DFT results

HfTi₂NbN₄ in No. 99, C_N center (next to 1 Hf, 4 Nb and 1 Ti), sublattice concentration 1/16 | PBEsol | average DOS within approximately ±0.4 eV of the Fermi level: 0.406 states/eV per atom
(010) ScWN₃ surface in No. 11, 5.2 Å thick film | PBEsol | EA: 3.15 eV